With r²SCAN, we obtain for triclinic TaWMo4P6 (P1) a density of states within about 0.4 eV of the Fermi energy of 0.428 states/eV per atom.